First-principles data

Compound; Space group; System; Method; Remark; Result
tetragonal SnRh₂V; I4/mmm, tetragonal; -; r2SCAN; -; "density of states within about 0.2 eV of the Fermi level 0.689 states/eV per atom; mean Fermi velocity 3.126 10⁵ m/s; spin polarisation near the Fermi level 59.41 %; largest spin moment on one atom 1.711 μB"
trigonal VSSe; P3m1, trigonal; -; PBE+D3(BJ); doubtful; "density of states within about 0.2 eV of the Fermi level 0.628 states/eV per atom; largest spin moment on one atom 0.521 μB"
hexagonal HfWO₄; P-6m2, hexagonal; -; PBE+D3(BJ); doubtful; density of states within about 0.2 eV of the Fermi level 0.102 states/eV per atom
orthorhombic GeSi₄C; Imm2, orthorhombic; -; GFN1-xTB (tight binding); -; density of states within about 0.2 eV of the Fermi level 0.037 states/eV per atom
rock salt scandium nitride; -; -; PBE; -; "density of states within about 0.2 eV of the Fermi level 0.022 states/eV per atom; shear modulus (Hill average) 155.8 GPa; Young's modulus (Hill average) 370.9 GPa; elastic constant C11 389.3 GPa; elastic constant C12 104.9 GPa; elastic constant C44 165.6 GPa"
Ti2W5; Fmmm; +2% uniaxial strain along [100], other dimensions held; BLYP; -; "density of states within about 0.2 eV of the Fermi level 0.925 states/eV per atom; energy relative to the unstrained cell 7.481 meV/atom; uniaxial stress, positive in tension 6.745 GPa"
TaRe; Cmmm; +1% uniaxial strain along [010]; r2SCAN; -; "density of states within about 0.2 eV of the Fermi level 0.460 states/eV per atom; mean Fermi velocity 7.347 10⁵ m/s"
monoclinic Sn₂C₃Si₃; Cm, monoclinic; +2.25% uniaxial strain along [001], other dimensions held; r2SCAN; -; "density of states within about 0.2 eV of the Fermi level 0.126 states/eV per atom; energy relative to the unstrained cell 6.365 meV/atom; uniaxial stress, positive in tension 5.908 GPa"
Co3Pd2Ni3; Pm; -1% biaxial strain in the (001) plane; PBE; -; "density of states within about 0.2 eV of the Fermi level 1.274 states/eV per atom; spin polarisation near the Fermi level -77.31 %; largest spin moment on one atom 1.848 μB; energy relative to the unstrained cell 2.885 meV/atom; mean in-plane stress, positive in tension -3.700 GPa"
rhombohedral PbAg₂Ba; R-3m, rhombohedral; -3% uniaxial strain along [0001]; LDA; -; "density of states within about 0.2 eV of the Fermi level 0.312 states/eV per atom; mean Fermi velocity 6.616 10⁵ m/s"
AlB2-type hafnium diboride; -; +2.4% biaxial strain in the (0001) plane, other dimensions held; LDA; -; "density of states within about 0.2 eV of the Fermi level 0.108 states/eV per atom; energy relative to the unstrained cell 23.39 meV/atom; mean in-plane stress, positive in tension 15.65 GPa"
tetragonal Pd₂Hf; I4/mmm, tetragonal; +2.4% biaxial strain in the (001) plane; WC; -; "density of states within about 0.2 eV of the Fermi level 0.602 states/eV per atom; mean Fermi velocity 4.205 10⁵ m/s; energy relative to the unstrained cell 15.58 meV/atom; mean in-plane stress, positive in tension 6.066 GPa"